LaYSe2 (space group P4/mmm)
functional: WC
remark: doubtful: it includes the strain energy of another functional's geometry
alloy formation enthalpy from the Fm-3m parent compounds LaSe and YSe: 38.54 meV per atom